DFT results

When the model's 2 Hf atoms bonded to five O and one W in the amorphous HfO2 in a stack of amorphous HfO₂ MIM capacitor with W(110) electrodes is calculated with PBEsol on r2SCAN geometries (remark: atoms' shifts narrowly missed their lab check; one small model of the interface; the stack has a lower, rebuilt form; the shift's zero is unsure by a few tenths of an eV; the frozen core made Hf's shifts 21% too large in test molecules), the mean initial-state Hf 4f binding-energy shift (relative to the mean line 3 to 5.5 Å from the metal in the amorphous HfO2) is -0.36 eV, the lowest initial-state Hf 4f binding-energy shift (relative to the mean line 3 to 5.5 Å from the metal in the amorphous HfO2) is -0.61 eV and the highest initial-state Hf 4f binding-energy shift (relative to the mean line 3 to 5.5 Å from the metal in the amorphous HfO2) is -0.10 eV.